Computed values

[self-consistent HSE06 on r²SCAN+rVV10 geometries] short-circuited Au(001)/BaTiO3(001)/Au(001) capacitor with a tetragonal P4mm film, film thickness 17 cation layers, ending in BaO, Au (fcc) electrodes matched to the film's in-plane lattice, ideal abrupt monodomain model (remark: the same calculation in HSE06 missed its lab check; a hybrid is unreliable in the metal): n-type Schottky barrier with polarisation pointing away from the interface = 1.97 eV, Φn (P pointing toward the interface) = 1.30 eV, Φp (P pointing away from the interface) = 1.35 eV, φBp at the interface where P points from the film into the electrode = 2.02 eV
[LDA on r²SCAN+rVV10 geometries] orthorhombic (Pca2_1) ZrO2(111) ferroelectric capacitor with Ru(0001) electrodes at zero bias, 6 cation planes thick, hcp Ru strained to fit the film, abrupt single-domain model, polarization counted from cubic fluorite, with 1/2 O removed and 1/2 N added for each outermost cation at its top interface, polarized away from the top interface (remark: the same calculation in HSE06 missed its lab check): n-type Schottky barrier with polarisation pointing away from the interface = 1.27 eV, Φn (P pointing toward the interface) = 1.54 eV, Φp (P pointing away from the interface) = 2.50 eV, φBp at the interface where P points from the film into the electrode = 2.24 eV
[HSE06 band edges on the r²SCAN+rVV10 line-up] short-circuited capacitor of tetragonal P4mm BaTiO3 (001) between a SrO-terminated SrRuO3(001) bottom electrode and an Ir(001) top electrode, 17-cation-plane film with TiO2 terminations, cubic-perovskite SrRuO3 and fcc Ir matched to the film in-plane lattice, sharp interfaces, single domain, P pointing toward the bottom interface after spontaneously switching from the opposite state (remark: this method missed its lab check; sensitive to spin; a band edge is near the Fermi level in r2SCAN+rVV10, so carriers may spill into the film): n-type Schottky barrier with polarisation pointing away from the interface = 0.83 eV, Φn (P pointing toward the interface) = 0.58 eV, Φp (P pointing away from the interface) = 2.49 eV, φBp at the interface where P points from the film into the electrode = 2.74 eV
[RPBE on r²SCAN+rVV10 geometries] orthorhombic (Pca2_1) Hf0.5Zr0.5O2(001) ferroelectric capacitor with Mo(110) electrodes at zero bias, 8 cation planes thick, ordered alloy, bcc Mo strained to fit the film, abrupt single-domain model, polarization counted from cubic fluorite, with Ta in place of all the outermost cations and 1/2 O added for each outermost cation at its top interface, polarized toward the top interface (remark: the same calculation in HSE06 missed its lab check): Φn (P pointing toward the interface) = 1.18 eV
[TASK on r²SCAN+rVV10 geometries] wurtzite-type Al0.67Sc0.33N(0001) capacitor with Ti-terminated TiN(111) electrodes at zero bias, 8 cation planes thick, ordered alloy with zigzag chains of the rarer cation, rock-salt TiN strained to fit the film, single domain, with 1/3 F added for each outermost cation at its top interface, polarized toward the top interface (remark: the same calculation in HSE06 missed its lab check; the electrode is strained by up to 5.6%): n-type Schottky barrier with polarisation pointing away from the interface = 0.82 eV, Φn (P pointing toward the interface) = 1.60 eV, Φp (P pointing away from the interface) = 3.13 eV, φBp at the interface where P points from the film into the electrode = 2.35 eV
[r²SCAN+rVV10] a shorted capacitor of wurtzite Zn0.67Mg0.33O (0001) between Al-ended CoAl(001) electrodes, 8 cation planes thick, ordered alloy with zigzag chains of the rarer cation, CsCl-type CoAl strained to fit the film, single domain (remark: the same calculation in HSE06 missed its lab check; an interface reacted; sensitive to the k-mesh; carriers spilled into the film in r2SCAN+rVV10, so barriers and fields reflect a pinned band edge, not the interface): n-type Schottky barrier with polarisation pointing away from the interface = -0.42 eV, Φn (P pointing toward the interface) = -0.58 eV, Φp (P pointing away from the interface) = 2.56 eV, φBp at the interface where P points from the film into the electrode = 2.73 eV
[TASK on r²SCAN+rVV10 geometries] orthorhombic (Pca2_1) Hf0.5Zr0.5O2(001) ferroelectric capacitor with W(110) electrodes at zero bias, 8 cation planes thick, ordered alloy, bcc W strained to fit the film, abrupt single-domain model, polarization relative to cubic fluorite, Ti replacing the metal in the top electrode's first plane, P pointing toward the top interface (remark: the same calculation in HSE06 missed its lab check; a band edge is near the Fermi level in r2SCAN+rVV10, so carriers may spill into the film; electrons in the film probably pin an interface's barrier): n-type Schottky barrier with polarisation pointing away from the interface = 1.65 eV, Φn (P pointing toward the interface) = 0.29 eV, Φp (P pointing away from the interface) = 3.67 eV, φBp at the interface where P points from the film into the electrode = 5.02 eV
[RPBE on r²SCAN+rVV10 geometries] short-circuited TiN(111)/Pca2_1-Hf0.5Zr0.5O2(001)/TiN(111) heterostructure with each electrode terminated by its Ti plane, 8 cation planes thick, ordered alloy, rock-salt TiN strained to the film, abrupt single-domain model, polarization relative to cubic fluorite, Nb in place of the metal of the electrode's first plane at the top interface, polarized toward the top interface (remark: the same calculation in HSE06 missed its lab check): n-type Schottky barrier with polarisation pointing away from the interface = 0.88 eV, Φn (P pointing toward the interface) = 1.67 eV, Φp (P pointing away from the interface) = 3.29 eV, φBp at the interface where P points from the film into the electrode = 2.50 eV
[HSE06 band edges on the r²SCAN+rVV10 line-up] shorted capacitor of wurtzite Al0.67Sc0.33N (0001) on Ti-ended TiN(111) and under W(110), 8 cation planes thick, ordered alloy with zigzag chains of the rarer cation, rock-salt TiN and bcc W strained to fit the film, abrupt single-domain model, polarized away from the top interface (remark: this method missed its lab check; the bottom electrode is strained by up to 5.6%): n-type Schottky barrier with polarisation pointing away from the interface = 1.38 eV, Φn (P pointing toward the interface) = 2.16 eV, Φp (P pointing away from the interface) = 2.92 eV, φBp at the interface where P points from the film into the electrode = 2.15 eV
[HSE06 band edges on the r²SCAN+rVV10 line-up] a shorted capacitor of wurtzite Al0.67Sc0.33N (0001) between Pt(111) electrodes, 8 cation planes thick, ordered alloy with zigzag chains of the rarer cation, fcc Pt strained to fit the film, abrupt single-domain model, with Ta in place of the metal of the electrode's first plane at its top interface, polarized toward the top interface (remark: this method missed its lab check; an electrode reconstructed): n-type Schottky barrier with polarisation pointing away from the interface = 2.21 eV, Φn (P pointing toward the interface) = 2.16 eV, Φp (P pointing away from the interface) = 1.99 eV, φBp at the interface where P points from the film into the electrode = 2.05 eV
[LDA on r²SCAN+rVV10 geometries] a shorted capacitor of polar (Pca21) HfO2 (111) between Ru(0001) electrodes, 6 cation planes thick, hcp Ru strained to fit the film, abrupt single-domain model, polarization counted from cubic fluorite, with 1/2 F added for each outermost cation at its top interface, polarized away from the top interface (remark: the same calculation in HSE06 missed its lab check): n-type Schottky barrier with polarisation pointing away from the interface = 2.20 eV, Φn (P pointing toward the interface) = 1.97 eV, Φp (P pointing away from the interface) = 2.07 eV, φBp at the interface where P points from the film into the electrode = 2.30 eV
[r²SCAN+rVV10] (0001)-oriented wurtzite Al0.67Sc0.33N between shorted (110)-oriented molybdenum electrodes, 8 cation planes thick, ordered alloy with zigzag chains of the rarer cation, bcc Mo strained to fit the film, single domain, with 1/3 F added for each outermost cation at its top interface, polarized toward the top interface (remark: the same calculation in HSE06 missed its lab check): n-type Schottky barrier with polarisation pointing away from the interface = 1.01 eV, Φn (P pointing toward the interface) = 1.37 eV, Φp (P pointing away from the interface) = 2.31 eV, φBp at the interface where P points from the film into the electrode = 1.95 eV
[HSE06 band edges on the r²SCAN+rVV10 line-up] short-circuited TiN(111)/Pca2_1-HfO2(001)/TiN(111) heterostructure with each electrode terminated by its Ti plane, 8 cation planes thick, rock-salt TiN strained to fit the film, abrupt single-domain model, polarization counted from cubic fluorite, with 1/2 F added for each outermost cation at its top interface, polarized toward the top interface (remark: this method missed its lab check): n-type Schottky barrier with polarisation pointing away from the interface = 1.50 eV, Φn (P pointing toward the interface) = 1.20 eV, Φp (P pointing away from the interface) = 4.63 eV, φBp at the interface where P points from the film into the electrode = 4.93 eV
[spin-polarized r²SCAN+rVV10 on geometries relaxed without spin] shorted KNbO3 FeCAP (P4mm phase, (001) orientation) with SrO-terminated SrMoO3(001) on both sides, 17 cation planes thick, ending in NbO2, cubic perovskite SrMoO3 strained to fit the film, started as one domain, polarity named as it started (remark: the same calculation in HSE06 missed its lab check; the film split into two opposed domains, so its polarization and field are only means; sensitive to the k-mesh; carriers spilled into the film in r2SCAN+rVV10, so barriers and fields reflect a pinned band edge, not the interface; rough, as the potential in the film isn't linear): n-type Schottky barrier with polarisation pointing away from the interface = -0.39 eV, Φn (P pointing toward the interface) = -0.36 eV, Φp (P pointing away from the interface) = 2.35 eV, φBp at the interface where P points from the film into the electrode = 2.31 eV
[PBEsol on r²SCAN+rVV10 geometries] (0001)-oriented wurtzite Al0.67Sc0.33N between shorted (111)-oriented nickel electrodes, single-domain ordered-alloy slab with 8 cation planes, minority cations forming zigzag chains, fcc nickel strained to fit the slab, atomically abrupt interfaces (remark: the same calculation in HSE06 missed its lab check): n-type Schottky barrier with polarisation pointing away from the interface = 1.29 eV, Φn (P pointing toward the interface) = 1.39 eV, Φp (P pointing away from the interface) = 1.52 eV, φBp at the interface where P points from the film into the electrode = 1.42 eV
[r²SCAN+rVV10] a shorted capacitor of polar (Pca21) ZrO2 (001) between Ni-ended NiSi2(001) electrodes, 8 cation planes thick, fluorite-type NiSi2 strained to fit the film, abrupt single-domain model, polarization counted from cubic fluorite (remark: the same calculation in HSE06 missed its lab check; the electrode is strained by up to 5.8%): Φn (P pointing toward the interface) = 2.80 eV, φBp at the interface where P points from the film into the electrode = 1.59 eV